| Formula | Space group | Case | Method | Result | measured |
|---|---|---|---|---|---|
| 4Hc-TaSe$_{2}$ | P6$_{3}$mc, no. 186 | shear strain of +4.5% between the [11-20] and [0001] directions | BEEF-vdW | calculated E$_{gap}$ 0.00 eV | unstrained TaSe2 (2H, P63/mmc): band gap = 0 eV (a metal, no gap) |
| CdPb$_{4}$SeTe$_{4}$ | Imm2, no. 44 | - | r2SCANh | mean atomic volume 33.6 Å^3/atom | - |